Simulation summary

TiGaCdLaO₆ in Pc, monoclinic by HSE06, on the structure from r²SCANh → high-frequency dielectric constant (HSE06) 4.82
Cd₂BaAs₂ in I4/mmm, tetragonal, carriers: both by HSE06 with spin-orbit coupling where it matters, averaged at 300 K, over all directions → HSE06 mean hole effective mass m_h* 0.15 mₑ
Y₂NF₃ in P4̄m2, tetragonal by r²SCAN → theoretical bandgap energy 3.09 eV
BiInLiNa in P4/nmm, tetragonal by HSE06 → theoretical bandgap energy 0.00 eV